When LaLu5Nb2O14 [C2/m] is calculated with DFT-r2SCAN (remark: doubtful: the cell and its end members may not have kept one structure), the ΔE_mix vs. Cmcm La3NbO7 and Cmcm Lu3NbO7 is -23.89 meV per atom.